DFT results

Formula; Symmetry; System; Theory; Remark; Result
orthorhombic Zn3Ni10Si3; Amm2, No. 38; -; MACE-MPA-0 (machine-learned potential); without LO-TO splitting; highest-frequency Γ mode without LO–TO splitting 387 cm-1
trigonal In6As3SbP2; P31m, No. 157; under uniaxial strain of -2% in the [0001] direction; GGA-PBEsol; -; mean transverse strain ε_trans 0.464 %
tetragonal RuPbO4; P-42_1m, No. 113; biaxially strained by -3% in the (100) plane, cell otherwise fixed; GGA-PBEsol; -; "ΔE vs. the undeformed cell 23.32 meV/atom; mean in-plane stress σ∥ (positive = tensile) -10.18 GPa"
hexagonal CoMnY2O6; P-6m2, No. 187; -; GGA-PBEsol; not the ground state; "D(E) averaged from about 0.2 eV below to about 0.2 eV above EF 0.444 states/eV per atom; spin polarization near the Fermi level -71.05 %; largest on-site spin moment 3.006 Bohr magnetons"